Simulation summary

Q: What does one-shot HSE06 on r²SCAN+rVV10 orbitals and geometries give for a free-standing (101) film of 6 cation layers cut from rutile (P42/mnm) TiO2 (2×1 cell, with 2 NH3 taken up on each face per 50 Å² cell) (remark: not checked against measurements; sensitive to the arrangement of H; the k-mesh can miss a band edge)?
A: The IP (average of both sides) is 5.44 eV.